Ru(0001), with a full layer of H in fcc hollows, surface Ru atom (bonded to H and 12 Ru; 2.1 Å below the adsorbate-free surface's top heavy atom; one of 3 alike) beside intact adsorbed SiH2(NEt2)2, coverage 0.63 per nm²
functional: r²SCAN on r²SCAN+rVV10 geometries
remark: at best metastable, as a reacted form is lower
Bader charge on Ru in the ground state: 0.04 e
atoms-in-molecules (AIM) charge on Ru with the core vacancy present and its charge counted: -0.26 e